Computed values

Ba3Ge2Si (Pnma) by DFT (r2SCAN) => electrons per atom (filled shells, Si 3p) 3.2, band centre from the Fermi level (filled shells, Si 3p) -2.71 eV